[DD-PBE0 on HSE06 geometries] h-BN, Be_B–N_B center, at the measured lattice, charge 0, spin 1/2, about Cs symmetry, nucleus: N with 3 B at 1.43 to 1.44 Å, 2.89 Å from the atom with the most spin: isotropic hyperfine parameter A_iso of ¹⁴N = 1.17 MHz, dipolar hyperfine coupling T of ¹⁴N (A∥ = A_iso + 2T) = 1.68 MHz, Voronoi spin population of the atom = 0.030 electrons
[r2SCAN+rVV10] bare GaN(10-10), reaction ZnEt2 → ZnEt* + Et* (dissociative adsorption), simulation box cross-sectional area: 0.99 nm2 (remark: this method missed its lab check on barriers; no saddle was found; the barrier from the intact adsorbed state is unknown): E_act, referenced to the start of the path = 0.00 eV
[r2SCAN] rhombohedral LaAlO3 (R-3c), Co on Al's site, net spin 1 μB at charge +1 and 0 μB at charge 0 (remark: such values missed their lab check): full width at half maximum of the emission band at 0 K for electron capture at charge +1 = 0.48 eV
[r2SCAN] amorphous Ga-Zn oxide (Ga:Zn = 2:1), O atom (neighbours Ga at 1.90 Å (which has 4 O), Ga at 1.90 Å (4 O), Ga at 1.95 Å (4 O); 2.37 Å from the defect) at an O vacancy (charge +2; the missing O was bonded to 2 Ga and 2 Zn; nearest metals Ga at 2.2 Å, Zn at 2.4 Å, Ga at 2.4 Å, Zn at 2.7 Å and Zn at 2.8 Å) (remark: such values missed their lab check; a learned potential made the glass): ¹⁷O QCC (C_Q) = 7.31 MHz, quadrupolar asymmetry parameter ηQ = 0.28